First-principles data

gas-phase ion-pair formation e⁻ + Hf(NMe2) → Hf⁺ + NMe2⁻ + e⁻ by ωB97M-V//ωB97X-D3(BJ) (remark: not checked against measurements; spin-contaminated; an atom's spin-orbit lowering may be too small) => thermodynamic threshold (T = 0 K) 9.86 eV
the gas-phase dissociative electron attachment e⁻ + ZnMeCl → ZnMe + Cl⁻ by ωB97M-V//ωB97X-D3(BJ) (remark: not checked against measurements) => thermodynamic threshold (T = 0 K) 1.12 eV
the gas-phase dissociative electron attachment e⁻ + In(vinyl)3 → In(vinyl)2 + C2H3⁻ by CCSD(T)//ωB97X-D3(BJ) (remark: not checked against measurements) => thermodynamic threshold (T = 0 K) 2.47 eV
the gas-phase ion-pair formation e⁻ + PtS → Pt⁺ + S⁻ + e⁻ by CCSD(T)//ωB97X-D3(BJ) (remark: not checked against measurements; includes a large, rough spin-orbit shift) => thermodynamic threshold (T = 0 K) 10.83 eV
SiH(NSi₂H₆)⁻ + H dissociation channel of electron attachment to an isolated SiH₂(NSi₂H₆) molecule by PBE0-D3(BJ)//ωB97X-D3(BJ) (remark: not checked against measurements) => thermodynamic threshold (T = 0 K) 1.45 eV
the gas-phase dissociative electron attachment e⁻ + AlHCl → AlCl + H⁻ by CCSD(T)//ωB97X-D3(BJ) (remark: not checked against measurements) => thermodynamic threshold (T = 0 K) 0.76 eV
gas-phase electron-impact dissociative ionization HfCl₃(NH₂) + e⁻ → NH₂⁺ + HfCl₃ + 2e⁻ by r²SCAN-D4//ωB97X-D3(BJ) (remark: not checked against measurements) => thermodynamic threshold (T = 0 K) 15.58 eV
dipolar dissociation (DD) channel e⁻ + InH(OH)₂ → [OH]⁻ + [InH(OH)]⁺ + e⁻ (gas phase) by CCSD(T)//ωB97X-D3(BJ) (remark: not checked against measurements) => thermodynamic threshold (T = 0 K) 9.15 eV
the gas-phase dissociative ionization e⁻ + Ru(dmbd)(CO)2 → Ru(CO)2 + dmbd⁺ + 2 e⁻, dmbd: 2,3-dimethylbutadiene by PBE0-D3(BJ)//ωB97X-D3(BJ) (remark: not checked against measurements) => thermodynamic threshold (T = 0 K) 11.05 eV
gas-phase dissociative electron attachment e⁻ + SiEt(NMe2)2 → SiEt(NMe2)⁻ + NMe2 by ωB97M-V//ωB97X-D3(BJ) (remark: not checked against measurements) => thermodynamic threshold (T = 0 K) 2.31 eV
gas-phase dissociative ionization e⁻ + nPrSH → CH3CH2CHSH + H⁺ + 2 e⁻, parent molecule: 1-propanethiol by PBE0-D3(BJ)//ωB97X-D3(BJ) (remark: not checked against measurements) => thermodynamic threshold (T = 0 K) 17.44 eV
gas-phase dissociative ionization e⁻ + MeSH → CH3 + SH⁺ + 2 e⁻, parent molecule: methanethiol by B2GP-PLYP-D3(BJ)//ωB97X-D3(BJ) (remark: not checked against measurements) => thermodynamic threshold (T = 0 K) 13.31 eV